First-principles data

Within harmonic phonons in HSE06 (with PBEsol+U's Born charges), tetragonal VSiO(PO4)2 in P4/ncc is found to have a HSE06 rms displacement of V along one axis at 298 K of 0.077 Å and an average vibrational frequency of V (HSE06) of 351 cm⁻¹.